Simulation summary

At the r2SCAN+U level, Na2Cu3(SeO3)4 [P-1] (remark: the magnetic order is undecided) shows a largest atomic magnetic moment of 0.72 μ_B, a magnetization of 0.03 T and an energy by which FM order is favored over the best competing order of -8 meV per magnetic atom.

According to Boltzmann equation in r2SCAN+U, 2H-CuScO2 [P63/mmc] (temperature: 300) has a directionally averaged κL at 300 K (BTE, r2SCAN+U) of 27.23 W m⁻¹ K⁻¹, a lattice thermal conductivity along the least conductive direction at 300 K (r2SCAN+U) of 22.1 W m⁻¹ K⁻¹, a mean relative phonon linewidth at 300 K (BTE, r2SCAN+U) of 1.28 % and a wave-like tunneling fraction of the lattice thermal conductivity at 300 K from the Boltzmann transport equation with r2SCAN+U of 0.83 %.

At the r2SCAN+rVV10 level, As2S3 [P21, #4] shows a net magnetic moment μ of 0.00 μ_B/atom.

According to r2SCAN+U, FePtO2 [R-3m, #166] has a volume of 11.6 A^3/atom.

According to rev-vdW-DF2, Sn2WSe2 [P63/mmc, #194] has a ρ_calc of 7.66 g cm⁻³, a decomposition energy (negative if stable) of 113 meV per atom and a N(EF) of 0.17 per eV per atom.

According to r2SCAN, Sc2NbB5 [Cmcm, #63] has a volume of 10.4 A^3/atom.

At the r2SCAN level, the (310) surface plane of Ce3N4 [I-43d, #220] (remark: perhaps lowered by a distortion) shows an E_surf of 1.21 J m⁻².

At the r2SCAN+U level, RbCoMnO4 [P21/m, #11] shows a shear modulus of elasticity of 43 GPa and an elastic modulus (E) of 112 GPa.

According to DD-r2SCANH with spin-orbit coupling, MgAl2GeN4 [Pmn21, #31] has a calculated Eg of 5.79 eV.

According to r2SCAN+rVV10, Th2BiTe [P4/mmm] has a volume of 29.4 A^3/atom.

At the r2SCAN level, NaBa4Ga2B8O18Br3 [P42nm, #102] shows a r2SCAN-calculated ε_inf of 2.96.

At the HSE06 level, NaLiMo2O2Br2F8 [P-1] shows a calculated Eg^dir of 2.22 eV.

At the r2SCAN level, the (0001) surface plane of Mg6SnO3 [P-3m1, #164] shows an E_surf of 0.42 J m⁻².

At the r2SCANh level, Ba2LaAgTi4O12 [Amm2, #38] shows a calculated Eg^SOC of 2.99 eV, a ρ_calc of 6.12 g cm⁻³ and a decomposition energy (negative if stable) of 31 meV per atom.

According to r2SCAN, half-Heusler ErNiSb [F-43m] has a ΔEf of -1.02 eV/atom.

At the r2SCAN level, HfTiSnO6 [P42nm, #102] shows a net magnetic moment μ of 0.00 μ_B/atom.

At the r2SCAN+rVV10 level, GaAl4P5 [Imm2, #44] shows a ρ_calc of 2.71 g cm⁻³, a decomposition energy (negative if stable) of 2 meV per atom and an atomization energy per atom of 4.26 eV/atom.

According to r2SCAN, Li5MgN4 [P4/m, #83] has a ΔEf of -0.27 eV/atom.

According to PBEsol, Sc3P2S [P63/mmc, #194] has a lowest principal resistivity ρ_min at 300 K (phonon scattering only) of 11.50 μΩ cm, a maximum-to-minimum directional resistivity ratio of 9.85, a Ziman resistivity ρe-ph at T = 77 K of 1.34 μΩ cm, a temperature coefficient of the phonon-limited resistivity at 300 K of 0.410 % per K, a τ_Drude(300 K) of 25.4 fs and a Drude plasma frequency ωp from PBEsol of 3.43 eV.

According to r2SCAN, TaCo4Ga3 [R-3m, #166] has a ΔEf of -0.24 eV/atom.

According to r2SCAN, the (110) surface plane of Y2MgAg6 [I4/mmm, #139] has an electron work function of 3.70 eV.

At the HSE06 level, BaSr3Zn4Sn19 [R3m, #160] shows a calculated Eg of 0.38 eV.

According to strained cells' levels (r2SCAN, without spin-orbit coupling), BaCdZnSb2 [Pnma, #62] (temperature: 600, bands: hse06, carriers: electrons, doping: 19) has a conduction-band deformation potential of 3.3 eV.

According to HSE06, Ga3Al5O12 [Cm, #8] has a calculated Eg^dir of 5.40 eV, a calculated Eg^SOC of 5.39 eV, a ρ_calc of 4.58 g cm⁻³ and a decomposition energy (negative if stable) of 8 meV per atom.